[transition-state theory on r2SCAN+rVV10 (no better than guessing on published processes)] bare TiN(100) versus amorphous Al2O3 with 7.2 OH per nm², initial uptake of Mo(C6H6)2 after the inhibitor acetic acid (100 Pa; a full layer wherever it stays), precursor at 10 Pa (remark: this method missed its lab check on sticking probabilities; first steps on ideal surfaces, not a film's selectivity; one patch of a glass that a learned potential made; the slab has a lower form; this approach missed its lab check on selectivity; uptake on Al2O3 is rough; uptake on TiN(100) is rough): log10 of the uptake rate on TiN(100) over that on Al2O3 (150 °C) = -24.1, log10 of the uptake rate on TiN(100) over that on Al2O3 (250 °C) = -20.0, log10 of the uptake rate on TiN(100) over that on Al2O3 (350 °C) = -17.1